DFT results

With LDA on r2SCAN+rVV10 geometries, we obtain for a 180° domain wall of (010) orientation in Hf0.75Zr0.25O2 in its polar orthorhombic Pca2_1 structure (with the tetragonal pattern kept and the polar layers in register, cations ordered with one Zr in each 12-atom cell) (remark: not checked against measurements; may be far too low, as this method favours a form midway through the step) a barrier for the whole wall to move one step (with oxygen staying in its cation tetrahedron) of 46.1 mJ/m².